Q: What does r²SCAN give for SrCaRu₂O₆ in I4̄2m?
A: The density of states within about 0.2 eV of the Fermi level is 0.293 states/eV per atom, the spin polarisation near the Fermi level is -92.82 % and the largest spin moment on one atom is 1.457 μB.